{"compound": "wurtzite GaN", "space_group": "P63mc", "system": "Mg on Ga's site next to Mg on Ga's site, in its lowest form at each charge", "method": "HSEsol", "remark": "the pair may not be bound; not checked against measurements", "(-/2-) double acceptor level above the valence band [eV]": 0.87, "pressure coefficient of the energy separation from the VBM up to the (-1/-2) level [meV/GPa]": 0, "pressure coefficient of the (-1/-2) transition level relative to the conduction band, as depth below the CBM [meV/GPa]": 37}
{"compound": "B-niobia", "space_group": "C2/c", "system": "Se-for-O substitution, Wyckoff position 8f, coordinated by 2 Nb at 1.94 Å on average", "method": "DD-RSH-CAM", "(4+/0) transition level above the valence band [eV]": 3.42, "(4+/0) transition level below the conduction band [eV]": 1.39}
{"compound": "an adatom of Te on free-standing monolayer 2H-WSe2", "method": "dielectric-dependent range-separated hybrid r2SCAN", "remark": "depends on the cell's size; a charge is only barely stable; such values missed their lab check", "(+/0) donor level above the valence band [eV]": 0.05, "(+/0) donor level below the conduction band [eV]": 2.53, "charge-state transition energy E(+1/0) on the absolute vacuum scale [eV]": -5.72}
{"compound": "cubic La2O3", "space_group": "Ia-3", "system": "Pd on La's site, on the 8a site with 6 O neighbours at a mean 2.45 Å", "method": "r2SCAN with HSE06 band edges", "remark": "less sure for a partly filled d or f shell; r2SCAN misplaces the host's 4f levels; a charge may not be stable; the host's gap may be too narrow", "(+/0) donor level above the valence band [eV]": 2.14, "(+/0) donor level below the conduction band [eV]": 2.78, "(0/-) acceptor level above the valence band [eV]": 2.17, "(0/-) acceptor level below the conduction band [eV]": 2.75, "(-/2-) double acceptor level above the valence band [eV]": 2.87, "(-/2-) double acceptor level below the conduction band [eV]": 2.05}
{"compound": "m-hafnium dioxide", "system": "Y–Mg complex (Y_Hf–Mg_Hf), energetically preferred configuration in each charge state", "method": "r²SCAN", "remark": "its two charges lie on unlike sites or axes; not checked against measurements", "(0/-) acceptor level above the valence band [eV]": 0.39, "pressure coefficient of the energy separation from the VBM up to the (0/-1) level [meV/GPa]": 8, "pressure coefficient of the (0/-1) transition level relative to the conduction band, as depth below the CBM [meV/GPa]": -2}
{"compound": "Mg atom inserted into amorphous La₂Si₂O₇", "system": "most stable site in each amorphous cell, cell-averaged", "method": "r2SCAN+rVV10 on r2SCAN geometries", "remark": "not checked against measurements; a learned potential made the glass; a charge between them is left out, as it didn't stay on the guest", "(2+/0) transition level above the valence band [eV]": 3.87}
{"compound": "Al atom inserted into amorphous As₂Se₃", "system": "most stable site in each amorphous cell, cell-averaged", "method": "r2SCAN+rVV10 on r2SCAN geometries", "remark": "not checked against measurements; a learned potential made the glass; the guest binds to a flaw of the glass in some cells; a charge between them is left out, as it didn't stay on the guest", "(3+/+) transition level above the valence band [eV]": 0.01}
{"compound": "rhombohedral barium titanium oxide", "system": "Co-for-Ba substitution", "method": "DD-RSH-CAM", "remark": "less sure for a partly filled d or f shell; this method missed its lab check", "(0/-) acceptor level above the valence band [eV]": 4.51, "(0/-) acceptor level below the conduction band [eV]": 0.68}
{"compound": "ordered Sc₀.₁₂₅Al₀.₈₇₅N", "space_group": "Cm", "system": "Ir-for-Al substitution, chemically ordered alloy, 2a site, 4 N neighbors, mean bond length 1.91 Å", "method": "G0W0 from r2SCAN + r2SCAN relaxation energies", "remark": "spin-orbit coupling matters here, and is left out; less sure for a partly filled d or f shell; a charge may not be stable; an unsure finite-size correction; the host's gap may be too narrow; not converged with the cell's size; not checked against measurements", "(3-/4-) transition level above the valence band [eV]": 5.56}
{"compound": "alpha-quartz germanium oxide", "system": "Pt interstitial", "method": "r2SCAN with HSE06 band edges", "remark": "a lower state may be missing; spin-orbit coupling matters here, and is left out; less sure for a partly filled d or f shell; an unsure finite-size correction; a charge may not be stable; the host's gap may be too narrow", "(2+/+) double donor level above the valence band [eV]": 2.87, "(2+/+) double donor level below the conduction band [eV]": 2.62}
{"compound": "cadmium telluride", "system": "Cr-for-Cd substitution, total spin moment of 4 μB in the 0 charge state and 5 μB in the -1 charge state", "method": "HISS", "remark": "this method missed its lab check", "(0/-) acceptor level above the valence band [eV]": 1.56, "(0/-) acceptor level below the conduction band [eV]": 0.29, "experimental value": "CdTe (F-43m): defect level above the valence band = 1.3 eV (for Cr, single acceptor (0/-))"}
{"compound": "bixbyite indium sesquioxide", "space_group": "Ia3̄", "system": "vacancy–Sn complex (V_O–Sn_In), 6-coordinate In site, mean In–O bond length 2.19 Å, spin-only moments 0 μB (charge +3) and 1 μB (charge +2)", "method": "r²SCAN", "remark": "one charge is never the lowest (negative U); the pair isn't bound at some charges; this method missed its lab check", "(3+/2+) triple donor level above the valence band [eV]": 1.36, "(3+/2+) triple donor level below the conduction band [eV]": 0.31}
{"compound": "rhombohedral LaAlO3", "space_group": "R-3c", "system": "interstitial P", "method": "r2SCAN with HSE06 band edges", "remark": "a lower state may be missing; r2SCAN misplaces the host's 4f levels; the host's gap may be too narrow", "(3+/+) transition level above the valence band [eV]": 3.02, "(3+/+) transition level below the conduction band [eV]": 2.30, "(+/-) transition level above the valence band [eV]": 3.70, "(+/-) transition level below the conduction band [eV]": 1.62}
{"compound": "silicon", "system": "F–Pt complex (Fᵢ–Pt_Si), M_tot = 1 μ_B at q = 0, M_tot = 0 μ_B at q = -1, metastable state at q = -1", "method": "r²SCAN", "remark": "one charge would lose its carrier to a band; this method missed its lab check", "(0/-) acceptor level above the valence band [eV]": 0.78, "(0/-) acceptor level below the conduction band [eV]": -0.01}
{"compound": "hafnium orthosilicate", "space_group": "I4₁/amd", "system": "Mn-for-Hf substitution, total spin moment of 4 μB in the -1 charge state and 5 μB in the -2 charge state", "method": "DD-r2SCAN", "(-/2-) double acceptor level above the valence band [eV]": 3.41, "(-/2-) double acceptor level below the conduction band [eV]": 5.18}
{"compound": "Sc_Hf point defect in suspended monolayer 1T-HfS₂", "method": "dielectric-dependent range-separated hybrid r2SCAN", "remark": "a shallow level, mostly set by the cell's size; depends on the cell's size; such values missed their lab check", "(0/-) acceptor level above the valence band [eV]": 0.67, "(0/-) acceptor level below the conduction band [eV]": 2.38, "charge-state transition energy E(0/-1) on the absolute vacuum scale [eV]": -6.82}
{"compound": "ordered inverse spinel zinc orthostannate", "space_group": "P4₁22", "system": "As-for-O substitution, Wyckoff site 8d, coordinated by 3 Zn and 1 Sn at an average distance of 2.04 Å", "method": "G0W0 from r2SCAN + r2SCAN relaxation energies", "remark": "an unsure finite-size correction; a charge may not be stable; the host's gap may be too narrow; not converged with the cell's size; not checked against measurements", "(3+/2+) triple donor level above the valence band [eV]": 2.21}
{"compound": "boron nitride", "space_group": "F4̄3m", "system": "Mg–Be complex (Mg_B–Be_B), energetically preferred configuration in each charge state", "method": "DD-r2SCAN", "remark": "the pair may not be bound; not checked against measurements", "(-/2-) double acceptor level above the valence band [eV]": 2.21, "pressure coefficient of the energy separation from the VBM up to the (-1/-2) level [meV/GPa]": 5, "pressure coefficient of the (-1/-2) transition level relative to the conduction band, as depth below the CBM [meV/GPa]": -1}
{"compound": "gallium(III) phosphide", "system": "vacancy–S complex (V_Ga–S_P), energetically preferred configuration in each charge state", "method": "HSE", "remark": "not checked against measurements", "(-/2-) double acceptor level above the valence band [eV]": 0.85, "pressure coefficient of the energy separation from the VBM up to the (-1/-2) level [meV/GPa]": -13, "pressure coefficient of the (-1/-2) transition level relative to the conduction band, as depth below the CBM [meV/GPa]": -7}
{"compound": "ordered Mg₀.₁₂₅Zn₀.₈₇₅Se", "space_group": "F4̄3m", "system": "Sb-for-Zn substitution, alloy with ordered site occupancy, 4b crystallographic site with 4 adjacent selenium atoms, 2.47 Å away on average", "method": "HSE", "remark": "the host's gap may be too narrow", "(2+/+) double donor level above the valence band [eV]": 0.37, "(2+/+) double donor level below the conduction band [eV]": 2.13, "(+/0) donor level above the valence band [eV]": 1.97, "(+/0) donor level below the conduction band [eV]": 0.53}
{"compound": "HfZrO4", "space_group": "P-1", "system": "Re on Zr's site, an ordered alloy", "method": "HSE", "remark": "spin-orbit coupling matters here, and is left out; less sure for a partly filled d or f shell; an unsure finite-size correction; the host's gap may be too narrow", "(4-/5-) transition level above the valence band [eV]": 5.05, "(4-/5-) transition level below the conduction band [eV]": 0.40}
{"compound": "GaAlSb2", "space_group": "P-4m2", "system": "Si on Al's site, an ordered alloy", "method": "DD-RSH-CAM + a hydrogenic model with r2SCAN's band mass", "remark": "spin-orbit coupling matters here, and is left out; not converged with the cell's size; this method missed its lab check", "(+/0) donor level above the valence band [eV]": 1.15, "(+/0) donor level below the conduction band [eV]": 0.01}
{"compound": "trigonal yttrium oxyfluoride", "system": "Se-for-O substitution", "method": "HSE", "remark": "a charge may not be stable; the carriers may be the host's own; the host's gap may be too narrow", "(0/-) acceptor level above the valence band [eV]": 5.96, "(0/-) acceptor level below the conduction band [eV]": 0.68, "(-/2-) double acceptor level above the valence band [eV]": 6.13, "(-/2-) double acceptor level below the conduction band [eV]": 0.51, "(2-/3-) triple acceptor level above the valence band [eV]": 6.43, "(2-/3-) triple acceptor level below the conduction band [eV]": 0.21}
{"compound": "cubic calcium fluoride", "system": "Bi-for-Ca substitution", "method": "G0W0 from r2SCAN + r2SCAN relaxation energies", "remark": "spin-orbit coupling matters here, and is left out; an unsure finite-size correction; the carriers may be the host's own; a charge may not be stable; the host's gap may be too narrow; not converged with the cell's size; not checked against measurements", "(3+/2+) triple donor level above the valence band [eV]": 1.56, "(2+/+) double donor level above the valence band [eV]": 1.77}